DFT results

HgP$_{2}$ (Pna2$_{1}$) by HSE06 + spin-orbit coupling → undoped thermopower S at 900 K with relaxation time inversely proportional to the DOS 48 μV/K